Computed values

Calculations on cleavage through a sheet of Ru on Cu sites in the (111) plane of Cu [Fm-3m] (6.03 Ru per nm² or 1 per 3 primitive cells of the plane, neutral cell, cut between atomic planes 2.06 Å apart) with r²SCAN yield a traction (at a rigid opening of 0.25 Å) of 20.6 GPa, a traction (at a rigid opening of 0.45 Å) of 24.3 GPa, a traction (at a rigid opening of 0.65 Å) of 22.9 GPa, a traction (at a rigid opening of 0.9 Å) of 18.7 GPa, a traction (at a rigid opening of 1.4 Å) of 10.8 GPa and a traction (at a rigid opening of 2.2 Å) of 3.84 GPa.